DFT results

Q: What does DFT (r2SCAN) give for Li2CdSb (space group Fm-3m)?
A: The lightness in the CIE L*a*b* color space is 79, the a* coordinate in CIELAB color space is -8, the b* is -6 and the C*_ab is 10.